Computed values

compound & symmetry & case & theory & remark & result \\
\hline
orthorhombic nickel monosilicide (NiSi) & Pnma, no. 62 & Si-site Cr, rich limits set by the pure elements or spontaneous vacancies, ignoring other compounds & r2SCAN meta-GGA & not checked against measurements & defect formation energy of dissolved Cr, Ni-rich chemical potentials, bulk Cr reference 0.73 eV; defect formation energy of dissolved Cr, Si-rich chemical potentials, bulk Cr reference 1.67 eV \\
cubic yttrium oxide & Ia-3, no. 206 & Ca–F defect pair (Ca(Y)–F(O)), charge -1, spin 1/2, on the Y site with 6 O at a mean 2.28 Å, about C1 symmetry, nucleus: Y with 5 O at 2.22 to 2.33 Å and 1 F at 2.42 Å, 4.0 Å from the atom with the most spin & DD-PBE0 on HSE06 geometries & hardly checked against measurements for such a metal; the orbital term is left out, and may be large; the isotropic part lacks core polarization & ⁸⁹Y isotropic hyperfine coupling constant -33.3 MHz; axial component b of the ⁸⁹Y hyperfine tensor (where A∥ = a + 2b) -3.52 MHz \\
breaking of the Si–O bond by an aqueous OH⁻ ion in a Si(OH)3-OSi(NH2)3 cluster representing silicon oxynitride & - & 3 further explicit waters, etchant at 1 mol/L, associative path & ωB97M-V/SMD//B3LYP-D4 & this method missed its lab check & gas-phase electronic contribution to ΔG‡ at 25 °C 15.6 kJ mol⁻¹; continuum solvation contribution to the Gibbs energy of activation at 25 °C 45.9 kJ mol⁻¹; ZPE contribution to ΔG‡ at 25 °C -6.3 kJ mol⁻¹; finite-temperature enthalpy correction to the Gibbs free energy barrier (without ZPVE) at 25 °C -0.5 kJ mol⁻¹; entropic contribution (−TΔS‡) to the Gibbs free energy of activation at 25 °C 1.5 kJ mol⁻¹ \\
Cl/Si0.5Ge0.5(100)-(2×1) with two Cl per dimer, one on each atom & - & O atom (in Cl2MoO2; bonded to Mo) of reacted MoO2Cl2 (turned into Cl3MoO2 (with Cl from the slab, on Si)), coverage 0.82 per nm² & PBEsol ΔSCF on r2SCAN+rVV10 geometries & not checked against measurements; one random arrangement of the alloy; other products may be lower; less sure, as electrons probably drifted into a level that the hole pulls down & O 1s binding energy shift relative to O bonded to Mo in gas-phase MoO2Cl2 -1.66 eV \\
gallium nitride (GaN) & - & Li–Be defect pair (Li(Ga)–Be(i)), charge +1, spin 1/2, about Cs symmetry & r2SCAN on HSE06 geometries & - & N↑ − N↓ summed over all Be atoms 0.00 electrons; N↑ − N↓ summed over all Ga atoms -0.02 electrons; N↑ − N↓ summed over all Li atoms 0.03 electrons; N↑ − N↓ summed over all N atoms 1.00 electrons \\
bare Ta(110) slab & - & Mg atom (in C10H8Mg; bonded to 7 C, and to 3 Ta of the surface) of reacted MgCp2 (split into C10H8Mg (on Ta) and 2 × H (on Ta)), coverage 0.81 per nm² & r2SCAN ΔSCF on r2SCAN+rVV10 geometries & not checked against measurements; other products may be lower & core-level Mg 2p3/2 binding-energy shift (relative to Mg bonded to 10 C in gaseous MgCp2, after adding the adsorbate-free surface's work function) -1.35 eV; initial-state part of the Mg 2p3/2 shift (relative to Mg bonded to 10 C in gaseous MgCp2, after adding the adsorbate-free surface's work function) 1.45 eV; final-state (screening) part of the Mg 2p3/2 shift (relative to Mg bonded to 10 C in gaseous MgCp2, after adding the adsorbate-free surface's work function) -2.80 eV \\
gaseous SnF2 & - & name: tin difluoride & binary-encounter-Bethe (BEB) theory on G0W0 levels//ωB97X-D3(BJ) & this method missed its lab check & peak electron-impact total ionization cross section (TICS) 5.94 Å² \\
gas-phase reaction Nb(OH)Cl4 + H2O → Nb(OH)2Cl3 + HCl & - & - & ωB97X-D3(BJ) & - & molar reaction entropy Δ_rS at T = 298 K and p = 1 bar -14.3 J/(mol K); ZPE contribution to the enthalpy of reaction -4.4 kJ mol⁻¹ \\
hydroxylated monoclinic HfO2 (001) facet with 7.6 μ-OH groups per nm² & - & O atom (bonded to C) of intact adsorbed CO, coverage 0.95 per nm² & r2SCAN on r2SCAN+rVV10 geometries & less sure, as electrons probably drifted into a level that the hole pulls down & Q_Bader of O (final state, incl. core-hole charge) -0.65 e; extra electrons in the adsorbate's Bader volumes with the core hole relative to the ground state (overestimate of charge transfer) 0.49 \\
SiO2 on Si0.75Ge0.25(001) strained to Si & - & Si atom (bonded to 3 O at 1.62 to 1.64 Å and 1 Si at 2.46 Å; 1.4 Å from the defect's centre; 3.1 Å into the amorphous SiO2 from the interface) at an O vacancy (charge 0; 1.8 Å into the amorphous SiO2 from the interface) in a stack & PBEsol ΔSCF on HSE06 geometries & atoms' shifts narrowly missed their lab check; one small model of the interface; the alloy is an ordered stand-in; the frozen core made Si's shifts 12% too large in test molecules; includes this model's interface dipole & Si 2p CLS vs. the mean BE in the defect-free Si0.75Ge0.25 interior 2.63 eV; Si 2p binding energy shift due to initial-state effects, relative to the line averaged over the Si0.75Ge0.25 interior before the defect is introduced 1.30 eV; final-state shift ΔE_fin(Si 2p) relative to the defect-free Si0.75Ge0.25 interior mean 1.33 eV \\
amorphous In-Ga oxide (In:Ga = 2:1) & - & In atom (bonded to 6 O; 3.16 Å from the defect) at an O vacancy holding one H (charge +1; as H on metal; the missing O was bonded to 2 In and 1 Ga; nearest metals Ga at 1.9 Å, In at 2.3 Å, In at 2.6 Å, In at 3.2 Å and In at 3.4 Å) & r2SCAN meta-GGA & not checked against measurements; a learned potential made the glass; without the cell's charged background, about 0.2 eV higher per unit of positive charge; with the core hole its sign may differ & In 1s binding energy shift in the initial-state approximation, relative to the In mean in the pristine film 0.49 eV; defect-induced initial-state shift in the In 1s binding energy of the same atom 0.05 eV \\
cubic trimolybdenum silicide (Mo3Si) & Pm-3n, no. 223 & Mo-site Bi, rich limits set by the pure elements or spontaneous vacancies, ignoring other compounds & PBEsol on r2SCAN geometries & not checked against measurements & defect formation energy of dissolved Bi, Mo-rich chemical potentials, bulk Bi reference 4.97 eV; defect formation energy of dissolved Bi, Si-rich chemical potentials, bulk Bi reference 4.47 eV \\
a-In-Zn-O (cation ratio In:Zn = 2:1) & - & In atom (bonded to 6 O; 3.95 Å from the defect) at an O vacancy holding one H (charge -1; as H on metal; the missing O was bonded to 3 In; nearest metals In at 1.8 Å, In at 2.1 Å, In at 2.7 Å, In at 3.5 Å and In at 3.6 Å) & LAK on r2SCAN geometries & such values missed their lab check, which had only other elements; a learned potential made the glass; it may ionize in a larger cell; metals trap two of the electrons, and in HSE06 such forms are almost never as stable as charge +1 & indium-115 quadrupolar coupling C_Q -166 MHz \\
Ni-site W in amorphous Ni50Zr50 & - & mean over sites & RPBE on r2SCAN geometries & not checked against measurements; a learned potential made the glass; only 1 site gave a value; sites were chosen for an easy hop of the host's atom & binding energy to a neighboring Ni vacancy (positive = attractive) -0.22 eV; jump barrier into an adjacent nickel vacancy 0.62 eV \\
adsorbate-free (-111) face of monoclinic-phase ZrO2 & - & band of the rock of CH3 bonded to N (mixed with the antisymmetric N-C stretch of CH3 bonded to N; the 3rd highest in wavenumber of 3 such; one mode per cell) at the reacting site after the step SiMe3(NMe2) → SiMe3* + NMe2*, 1.3 nm² cell & DFT (PBEsol) & not checked against measurements; the product may have lower forms; rough, from few k-points & per-cell infrared absorption intensity summed over x and y in the surface plane 15 km/mol \\
reaction of H3O⁺(aq) with the AlN model cluster Al(OH)2(H2O)-NH2 that hydrolyzes the Al–N bond & - & 3 further explicit waters, etchant at 1 mol/L, hydrolysis & PBE0-D3(BJ)/SMD//B3LYP-D4 & this method missed its lab check; includes the metal's uptake of water; the metal may hold too few waters & reactant-complex free energy at 25 °C, referenced to the free reactants -7.6 kJ mol⁻¹; TS ΔG relative to infinitely separated reactants, Al-N cleavage and H transfer, 25 °C 29.5 kJ mol⁻¹; relative free energy of the product complex (PC) at 25 °C, with the sum of the isolated reactants set to zero -30.9 kJ mol⁻¹ \\
cubic indium oxide & - & N interstitial defect, charge +2, spin 1/2, about C1 symmetry, nucleus: O with 1 N at 1.34 Å and 2 In at 2.21 to 2.27 Å, 1.34 Å from the atom with the most spin & HSE06 hybrid DFT & - & ¹⁷O isotropic hyperfine coupling constant -15.0 MHz; axial component of the ¹⁷O hyperfine tensor, (A∥ − A_iso)/2 -26.7 MHz; C_Q(¹⁷O) -10.9 MHz; asymmetry parameter η 0.47; integrated spin magnetization in the atom's Voronoi volume 0.140 electrons; PAW-sphere s spin population of the atom 0.002 electrons \\
the aqueous cleavage of the Ge-Se bond of GeH2(OH)-SeGeH3 (a cluster model of GeSe) by HCl & - & 3 further explicit waters, etchant at 1 mol/L, its parts already together, associative path & ωB97M-V/SMD//B3LYP-D4 & this method missed its lab check & electronic energy of the reactant complex relative to the isolated reactants -44.6 kJ mol⁻¹; adduct-intermediate electronic energy measured from the reactants at infinite separation -12.1 kJ mol⁻¹; electronic energy ΔE of the second TS (rupture of the Ge–Se bond) measured from the separated reactants 0.6 kJ mol⁻¹; electronic energy ΔE of the product complex referenced to the free reactants -16.3 kJ mol⁻¹ \\
junction of two C40 VSi2(0001) electrodes across 7 atomic planes of Ta-terminated B1 TaN(111) & - & listed from the bottom up, matched at 3:7:3 surface cells, strained by up to 3.1%, each crystal's close-packed rows turned from the last one's by 18° then 18° & DFT (PBEsol) & the same calculation in r2SCAN missed its lab check; an idealized interface & work of adhesion at the bottom VSi2/TaN interface 5.02 J/m^2 \\
BN & F-43m & C on N's site next to Si on B's site, charge +1, spin 1/2, about C3v symmetry, nucleus: B with 3 N at 1.56 to 1.58 Å and 1 C at 1.57 Å, 1.57 Å from the atom with the most spin, mean of 3 alike & HSE06 hybrid DFT & probably depends on the cell's size & ¹¹B quadrupolar coupling constant C_Q -0.99 MHz; asymmetry parameter η 0.28; integrated spin magnetization in the atom's Voronoi volume 0.008 electrons; PAW-sphere s spin population of the atom -0.002 electrons; spin-up minus spin-down p occupation in the atom's PAW sphere 0.004 electrons \\
protolytic ligand substitution of TaI5(g) with (CH3)3CNH2(g) that produces Ta((CH3)3CNH)I4(g) and releases HI(g) & - & - & ωB97X-D3(BJ) & - & length of the reacting Ta–I bond in the first reactant 2.61 Å; Ta-I Mayer BO (reacting bond, reactant 1) 1.26; first reactant's Hirshfeld charge on tantalum 0.34 e; length of the hydrogen–nitrogen bond that reacts in the second reactant 1.02 Å; BO_Mayer(H–N) of the reacting bond in reactant 2 0.99 \\
a-Ga-Zn-O (cation ratio Ga:Zn = 1:5) & - & Zn atom (bonded to 3 O and 1 H; to 4 O without the defect; 1.85 Å from the defect) at an O vacancy holding one H (charge +1; as H on metal; the missing O was bonded to 4 Zn; nearest metals Zn at 1.6 Å, Zn at 2.0 Å, Zn at 2.1 Å, Zn at 2.9 Å and Zn at 3.5 Å) & HSE06 on r2SCAN geometries & such values missed their lab check; a learned potential made the glass & ⁶⁷Zn quadrupole coupling C_Q (eQV_zz/h) 17.9 MHz \\
amorphous In-Ga-Zn oxide (In:Ga:Zn = 1:3:6) & - & Zn atom (bonded to 4 O at 1.92 to 2.11 Å) (the lower in coupling of 2 such), defect-free, quenched sample 7 & r2SCAN meta-GGA & such values missed their lab check; a learned potential made the glass & ⁶⁷Zn quadrupole coupling C_Q (eQV_zz/h) 28.0 MHz; electric field gradient asymmetry parameter 0.89 \\
amorphous In-Ga-Zn oxide (In:Ga:Zn = 1:1:2) & - & Zn atom (bonded to 4 O; 2.72 Å from the defect) at interstitial H (charge +1; as a hydroxyl; nearest metals Ga at 2.5 Å, In at 2.7 Å, Zn at 2.7 Å, Zn at 2.7 Å and Zn at 2.9 Å) & r2SCAN meta-GGA & such values missed their lab check; a learned potential made the glass & ⁶⁷Zn quadrupole coupling C_Q (eQV_zz/h) 10.3 MHz; electric field gradient asymmetry parameter 0.56 \\
W(110)-(2×1)-O (θ = 1/2, 3-fold hollow sites) & - & O atom (in C5MoO5; bonded to C; one of 5 alike) of reacted Mo(CO)6 (split into C5MoO5 (on O) and CO (on W)), coverage 0.88 per nm² & r2SCAN on r2SCAN+rVV10 geometries & other products may be lower & Bader atomic charge q(O) in the electronic ground state -1.15 e; Q_Bader of O (final state, incl. core-hole charge) -0.73 e; extra electrons in the adsorbate's Bader volumes with the core hole relative to the ground state (overestimate of charge transfer) 0.66; CLS_max − CLS_min for O 1s over like atoms (initial state) 0.72 eV \\
gas-phase dissociation GeMe3(OSiH3) → GeMe3 + SiH3O & - & - & CCSD(T)//ωB97X-D3(BJ) & not checked against measurements & ΔE_diss(0 K) 4.96 eV \\
β-phase Si3N4 (0001) surface functionalized with fluorine at 6.0 atoms/nm² and NH at 6.0 groups/nm² & - & etch step (*N)SiF3 + HF(g) + HF(g) → *NH + HF(g) + SiF4(g) (HF breaking the last Si-N back bond, with a second HF as the proton's relay; once the site has reacted with 2 HF), 1.50 nm² cell & transition-state theory on r2SCAN+rVV10 & this method missed its lab check on barriers & common logarithm of the rate coefficient in s⁻¹ for crossing the barrier from the adsorbed state at 25 °C -7.9; common logarithm of the rate coefficient in s⁻¹ for crossing the barrier from the adsorbed state at 250 °C 0.0; common logarithm of the rate coefficient in s⁻¹ for crossing the barrier from the adsorbed state at 600 °C 4.2 \\
third intermediate in the aqueous cleavage of the Ti-N bond of Ti(OOH)(OH)2-NHTi(OH)3 (a cluster model of titanium nitride in peroxide) by H2O2 (keeping its O-O bond) & - & 3 further explicit waters, etchant at 1 mol/L, a path on which the metal first binds the new group; at this point: with the bond whole and a new group other than water on the metal & ωB97M-V/SMD//B3LYP-D4 & - & WBI of the Ti–N bond to the leaving group 0.47; net atomic charge of the titanium centre from intrinsic atomic orbitals 1.40 e; leaving N atom charge (IAO) -0.95 e \\
a-Ga-Zn-O (cation ratio Ga:Zn = 2:1) & - & Ga atom (bonded to 4 O; 3.10 Å from the defect) at an O vacancy holding two H (charge +2; as one H on metal and a hydroxyl; the missing O was bonded to 2 Ga and 1 Zn; nearest metals Zn at 1.7 Å, Ga at 1.8 Å, Ga at 3.1 Å, Ga at 3.3 Å and Ga at 3.3 Å) & r2SCAN meta-GGA & such values missed their lab check; a learned potential made the glass; includes a lasting rearrangement of the glass & ⁷¹Ga NMR quadrupolar coupling parameter C_Q 18.8 MHz; electric field gradient asymmetry parameter 0.68 \\
amorphous In-Ga-Zn oxide (In:Ga:Zn = 1:2:1) & - & O atom (bonded to 1 In, 1 Ga and 3 Zn; 2.93 Å from the defect) at interstitial H (charge -1; as H on metal; nearest metals Zn at 1.6 Å, Zn at 1.8 Å, Zn at 2.9 Å, In at 3.3 Å and Ga at 3.5 Å) & HSE06 on r2SCAN geometries & such values missed their lab check; a learned potential made the glass; usually not the lowest form at this charge; includes a lasting rearrangement of the glass & ¹⁷O quadrupolar coupling constant C_Q 1.18 MHz \\
bimolecular gas-phase exchange SnHCl + SiH4 → SnH2 + SiH3Cl & - & - & r2SCAN-D4//ωB97X-D3(BJ) & not checked against measurements & enthalpy change from reactants to products at 298 K 53.2 kJ mol⁻¹ \\
the gas-phase dissociative ionization e⁻ + B(OEt)3 → B(OEt)2⁺ + OEt + 2 e⁻ & - & - & CCSD(T)//ωB97X-D3(BJ) & not checked against measurements; a structure keeps a stray imaginary mode & 0 K thermochemical threshold energy 11.58 eV \\